Calculated properties

| Formula | Space group | System | Method | Remark | Result |
|---|---|---|---|---|---|
| AuLi$_2$Sn$_3$Sr$_3$ | R32 | - | HSEsol+SOC | - | calculated electronic band gap 0.00 eV |
| CuScY | I4mm | (110) face, film 11.7 angstroms in thickness | DFT-PBEsol | - | density of electronic states g(E) within roughly 0.2 eV on either side of the Fermi level 1.433 states/eV per atom |
| GeTi | Cmcm | (001) face, film 5.5 angstroms in thickness | hybrid DFT (HSE06) | doubtful: it includes the strain energy of another functional's geometry | surface formation energy 1.54 J/m^2 |
| Al$_2$Ir$_2$NiRu$_3$ | - | slab cut parallel to the (110) plane, around 8 Å in thickness, indices relative to the ordered structure's axes, outermost Al exchanged for Cu | DFT (r2SCAN) | - | vacuum work function 4.99 eV |